formula	symmetry	method	remark	mixing enthalpy with respect to Cmmm Ta3Rh5 and Cmmm Ta3Co5 [meV atom⁻¹]
Ta3Co4Rh	Cmmm	LDA	doubtful: it includes the strain energy of another functional's geometry	7.653